DFT results

trigonal AlCo2Ge2 in P-3m1, trigonal, ε_biax = +2% in the (0001) plane
functional: HSEsol+SOC
mean density of states in a window of roughly ±0.2 eV centred on E_F: 0.258 states/eV per atom
E(ε) − E(0): 8.034 meV atom⁻¹
direction-averaged in-plane stress σ_ip (positive for tension): 4.787 GPa

TlNa2CuO2 in I4mm
functional: PBEsol
ΔH_f: -0.95 eV/atom

Ga2Al2N3As in Cm
functional: MACE-MPA-0 (machine-learned potential)
min. optical phonon freq. at Γ (imag. as negative): 110.8 cm⁻¹

monoclinic MgCa3PSbI2 in Pm, monoclinic
functional: PBEsol
average electron effective mass: 0.41 m_0

monoclinic Li2KCs3P2 in Pm, monoclinic
functional: HSE06
remark: doubtful
hole effective mass (harmonic mean over directions): 1.999 m_0

tetragonal Ag2RhMg3 in P4/mmm, tetragonal
functional: PET-OMAD-S (machine-learned potential)
C44: 56.76 GPa
Poisson's ratio (Hill): 0.298
longitudinal sound velocity v_l (polycrystalline): 4.431 km/s
v_t (polycrystal): 2.377 km/s
Θ_D (elastic): 309.6 K

monoclinic Cu3Co3La3CaLi2 in C2, monoclinic
functional: PBEsol
mean atomic volume: 19.4 Å³/atom

ZrGa2In in P4/mmm
functional: PET-MAD-S 1.6 (machine-learned potential)
ΔH_f: -0.42 eV/atom

tetragonal InCu2Au in I-4m2, tetragonal
functional: LAK
mean density of states in a window of roughly ±0.2 eV centred on E_F: 0.292 states/eV per atom
Fermi-surface average of v_F: 10.96 10⁵ m/s

rhombohedral Zr3S2Se4 in R3, rhombohedral, under an applied pressure of 1 GPa
functional: HSE06+D3
min. optical phonon freq. at Γ (imag. as negative): 67.59 cm⁻¹

Ba2Ag in Amm2
functional: HSE06
remark: doubtful: it includes the strain energy of another functional's geometry
ΔH_f: -0.12 eV/atom

GeSi3 in C2/m
functional: r2SCAN
ΔH_f: 0.01 eV/atom